With r2SCAN+rVV10, we obtain for MgO [Fm-3m] a calculated smallest direct gap of 5.71 eV. Experimentally, MgO (Fm-3m) has a band gap of 7.7 eV (approximate).